Calculated properties

Mo₂AlC(112̄0) [R3m] (7.5 Å slab) was studied in r2SCAN, where its density of states within about 0.2 eV of the Fermi energy equals 0.671 states/eV per atom. A neutral N-site vacancy (site 2 of 4) in Ti₃V₂CN₄ [I4mm] (50-atom host supercell, chemical potentials taken from the elemental phases) was studied in PBEsol, where its formation enthalpy equals 2.47 eV.